First-principles data

With transition-state theory on r²SCAN+rVV10, we obtain for the reaction SiMe3(NMe2) → SiMe3* + NMe2* (opening one of the surface's Si-O bonds; SiMe3(NMe2) = (dimethylamino)trimethylsilane) on dried amorphous SiO2 with 1.4 × 10¹⁴ free OH/cm² and strained, exposed surface Si (A = 1.45 nm², P = 10 Pa) (remark: this method missed its lab check on sticking probabilities; a lower path may exist; an unconfirmed saddle; one patch of a glass that a learned potential made; the slab has a lower form; with estimated vibrations) a base-10 logarithm of the per-site net rate in s⁻¹ at 150 °C, assuming no competing reactions of 3.8, a base-10 logarithm of the per-site net rate in s⁻¹ at 250 °C, assuming no competing reactions of 4.3, a base-10 logarithm of the per-site net rate in s⁻¹ at 350 °C, assuming no competing reactions of 4.3 and a base-10 logarithm of the per-site net rate in s⁻¹ at 450 °C, assuming no competing reactions of 4.1.
Calculations on the reaction Mo(CO)6 → Mo(CO)5* + CO at a full inhibitor layer of ethanethiol (bound by EtSH + OH* → C2H5S* + H2O; 4.5 per nm²), less one molecule per cell, on amorphous Al2O3 with 7.2 OH per nm² (1.11 nm² cell, gas at 10 Pa) with transition-state theory on r²SCAN+rVV10 (remark: not checked against measurements; one patch of a glass that a learned potential made; the slab has a lower form; with estimated vibrations) yield a base-10 logarithm of the per-site net rate in s⁻¹ at 150 °C, assuming no competing reactions of -7.8, a base-10 logarithm of the per-site net rate in s⁻¹ at 250 °C, assuming no competing reactions of -6.5 and a base-10 logarithm of the per-site net rate in s⁻¹ at 350 °C, assuming no competing reactions of -5.6.
With transition-state theory on r²SCAN+rVV10, we obtain for the reaction MoO2Cl2 → MoO2Cl* + Cl* at a full inhibitor layer of acetylacetone (enol) (bound by Hacac → C5H7O2* + ½ H2; 2.5 per nm²) on clean (0001) surface of ruthenium (A = 1.57 nm², P = 10 Pa) (remark: not checked against measurements; from a constrained structure, not a true saddle; other bonds change too; the product can fall back, so it assumes a further step that takes 1 s; the top may be a constrained point on the way into the layer; with estimated vibrations) a base-10 logarithm of the per-site net rate in s⁻¹ at 250 °C, assuming no competing reactions of -6.4, a base-10 logarithm of the per-site net rate in s⁻¹ at 400 °C, assuming no competing reactions of -8.0 and a base-10 logarithm of the per-site net rate in s⁻¹ at 550 °C, assuming no competing reactions of -9.0.
Calculations on the reaction [C4H10O3Si]H* + HfCl4 → [C4H10O3Si]HfCl3* + HCl at a full inhibitor layer of butyltrihydroxysilane (bound by Si(nBu)(OH)3 + NH2* → SiC4H11O3* + NH3; 3.4 per nm²) on a-Si3N4 slab terminated by NH2 (4.3 nm⁻²) and NH (4.3 nm⁻²) (A = 1.16 nm², P = 10 Pa) with transition-state theory on r²SCAN+rVV10 (remark: not checked against measurements; from a constrained structure, not a true saddle; its edge-sharing tetrahedra may be unusually reactive; one patch of a glass that a learned potential made; the slab has a lower form; the top may be a constrained point on the way into the layer; with estimated vibrations) yield a base-10 logarithm of the per-site net rate in s⁻¹ at 150 °C, assuming no competing reactions of 3.7, a base-10 logarithm of the per-site net rate in s⁻¹ at 250 °C, assuming no competing reactions of 3.0 and a base-10 logarithm of the per-site net rate in s⁻¹ at 350 °C, assuming no competing reactions of 2.4.
Calculations on the reaction C4H12NSi* + H2O → C4H13NOSi + H* at a full inhibitor layer of bis(dimethylamino)dimethylsilane (bound by SiMe2(NMe2)2 + H* → SiC4H12N* + C2H7N; 2.3 per nm²) on hydroxylated (-111) surface of monoclinic ZrO2, with 4.5 bridging OH groups per nm² (A = 1.33 nm², P = 10 Pa) with transition-state theory on ωB97M-V//r²SCAN+rVV10 (remark: r2SCAN+rVV10 missed its lab check on layers' densities and losses; a higher saddle may lie on the way; with estimated vibrations) yield a base-10 logarithm of the per-site net rate in s⁻¹ at 150 °C, assuming no competing reactions of -7.7, a base-10 logarithm of the per-site net rate in s⁻¹ at 250 °C, assuming no competing reactions of -4.8, a base-10 logarithm of the per-site net rate in s⁻¹ at 350 °C, assuming no competing reactions of -3.8 and a base-10 logarithm of the per-site net rate in s⁻¹ at 450 °C, assuming no competing reactions of -3.3.
With transition-state theory on rev-vdW-DF2//r²SCAN+rVV10, we obtain for the reaction HfCpCl3 → HfCl3* + C5H5* (HfCpCl3 = trichloro(cyclopentadienyl)hafnium) on clean (111) surface of copper (A = 0.88 nm², P = 10 Pa) (remark: this method missed its lab check on sticking probabilities; the product can fall back, so it assumes a further step that takes 1 s; with estimated vibrations) a base-10 logarithm of the per-site net rate in s⁻¹ at 150 °C, assuming no competing reactions of -8.0, a base-10 logarithm of the per-site net rate in s⁻¹ at 250 °C, assuming no competing reactions of -9.1, a base-10 logarithm of the per-site net rate in s⁻¹ at 350 °C, assuming no competing reactions of -9.8 and a base-10 logarithm of the per-site net rate in s⁻¹ at 450 °C, assuming no competing reactions of -10.3.
Calculations on the reaction MoF6 → MoF5* + F* at a full inhibitor layer of 3-hexyne (bound by hexyne → C6H9* + ½ H2; 2.8 per nm²) on clean (100)-oriented TiN surface (A = 1.78 nm², P = 10 Pa) with transition-state theory on optB88-vdW//r²SCAN+rVV10 (remark: not checked against measurements; its electronic state is in doubt; no saddle was found; the product can fall back, so it assumes a further step that takes 1 s; the products lie above the transition state; with estimated vibrations) yield a base-10 logarithm of the per-site net rate in s⁻¹ at 250 °C, assuming no competing reactions of 0.1, a base-10 logarithm of the per-site net rate in s⁻¹ at 400 °C, assuming no competing reactions of 0.0 and a base-10 logarithm of the per-site net rate in s⁻¹ at 550 °C, assuming no competing reactions of 0.0.
With transition-state theory on r²SCAN+rVV10, we obtain for the reaction MoO2Cl2 → MoO2Cl* + Cl* at a full inhibitor layer of butanethiol (bound by BuSH → C4H9* + S* + ½ H2; 2.7 per nm²) on bare W(110) (1.48 nm² cell, gas at 10 Pa) (remark: not checked against measurements; from a constrained structure, not a true saddle; the adsorbed precursor is ionized, so this holds only at about one per cell; the inhibitors move aside, over an unknown barrier; the top may be a constrained point on the way into the layer; with estimated vibrations) a base-10 logarithm of the per-site net rate in s⁻¹ at 250 °C, assuming no competing reactions of -0.3, a base-10 logarithm of the per-site net rate in s⁻¹ at 400 °C, assuming no competing reactions of -0.4 and a base-10 logarithm of the per-site net rate in s⁻¹ at 550 °C, assuming no competing reactions of -0.7.
Calculations on the reaction O-H* + Ru(EtCp)2 → O-Ru(EtCp)* + EtCpH (Ru(EtCp)2 = bis(ethylcyclopentadienyl)ruthenium) at a full inhibitor layer of butanethiol (bound by BuSH + OH* → C4H9S* + H2O; 3.3 per nm²), less one molecule per cell, on amorphous HfO2 with 6.7 OH/nm² (A = 1.19 nm², P = 10 Pa) with transition-state theory on r²SCAN+rVV10 (remark: not checked against measurements; a lower path may exist; one patch of a glass that a learned potential made; the product can fall back, so it assumes a further step that takes 1 s; with estimated vibrations) yield a base-10 logarithm of the per-site net rate in s⁻¹ at 150 °C, assuming no competing reactions of -19.2, a base-10 logarithm of the per-site net rate in s⁻¹ at 250 °C, assuming no competing reactions of -15.1 and a base-10 logarithm of the per-site net rate in s⁻¹ at 350 °C, assuming no competing reactions of -12.4.
With transition-state theory on r²SCAN+rVV10, we obtain for the reaction Hf(NEtMe)4 → C12H31HfN4* + H* (by C-H scission; Hf(NEtMe)4 = tetrakis(ethylmethylamido)hafnium) on clean (111) surface of platinum (A = 1.07 nm², P = 10 Pa) (remark: this method missed its lab check on sticking probabilities; assumes that the H is carried off; crowded by its periodic images; its electronic state is in doubt; with estimated vibrations) a base-10 logarithm of the per-site net rate in s⁻¹ at 150 °C, assuming no competing reactions of 4.1, a base-10 logarithm of the per-site net rate in s⁻¹ at 250 °C, assuming no competing reactions of 4.1, a base-10 logarithm of the per-site net rate in s⁻¹ at 350 °C, assuming no competing reactions of 4.0 and a base-10 logarithm of the per-site net rate in s⁻¹ at 450 °C, assuming no competing reactions of 4.0.
Calculations on the reaction Si-H* + SiH3Cl → Si-SiH3* + HCl on dimerized Si(100)-(2×1) surface saturated with one H atom per dimer atom (A = 1.18 nm², P = 10 Pa) with transition-state theory on HSE06-D3(BJ)//r²SCAN+rVV10 (remark: r2SCAN+rVV10 missed its lab check on sticking probabilities; with estimated vibrations) yield a base-10 logarithm of the per-site net rate in s⁻¹ at 150 °C, assuming no competing reactions of -15.9, a base-10 logarithm of the per-site net rate in s⁻¹ at 250 °C, assuming no competing reactions of -12.6, a base-10 logarithm of the per-site net rate in s⁻¹ at 350 °C, assuming no competing reactions of -10.2 and a base-10 logarithm of the per-site net rate in s⁻¹ at 450 °C, assuming no competing reactions of -8.5.
Calculations on the reaction O-H* + Mo(NtBu)2(NMe2)2 → O-Mo(NtBu)2(NMe2)* + HNMe2 (Mo(NtBu)2(NMe2)2 = bis(tert-butylimido)bis(dimethylamido)molybdenum) on amorphous Ta2O5 with 4.7 OH/nm² (A = 1.27 nm², P = 10 Pa) with transition-state theory on HSE06-D3(BJ)//r²SCAN+rVV10 (remark: r2SCAN+rVV10 missed its lab check on sticking probabilities; a lower, reacted state exists; an upper limit; crowded by its periodic images; no saddle was found; one patch of a glass that a learned potential made; the slab has a lower form) yield a base-10 logarithm of the per-site net rate in s⁻¹ at 150 °C, assuming no competing reactions of 4.2, a base-10 logarithm of the per-site net rate in s⁻¹ at 250 °C, assuming no competing reactions of 4.1, a base-10 logarithm of the per-site net rate in s⁻¹ at 350 °C, assuming no competing reactions of 4.1 and a base-10 logarithm of the per-site net rate in s⁻¹ at 450 °C, assuming no competing reactions of 4.0.
With transition-state theory on rev-vdW-DF2//r²SCAN+rVV10, we obtain for the reaction O-H* + MoOF4 → O-MoOF3* + HF on a-MoO3 surface (4.1 OH nm⁻²) representing the native oxide of molybdenum (A = 1.46 nm², P = 10 Pa) (remark: this method missed its lab check on sticking probabilities; a lower path may exist; from a constrained structure, not a true saddle; one patch of a glass that a learned potential made; other bonds change too; the product isn't quite the equation's; with estimated vibrations) a base-10 logarithm of the per-site net rate in s⁻¹ at 150 °C, assuming no competing reactions of 0.4, a base-10 logarithm of the per-site net rate in s⁻¹ at 250 °C, assuming no competing reactions of 0.8, a base-10 logarithm of the per-site net rate in s⁻¹ at 350 °C, assuming no competing reactions of 0.9 and a base-10 logarithm of the per-site net rate in s⁻¹ at 450 °C, assuming no competing reactions of 1.0.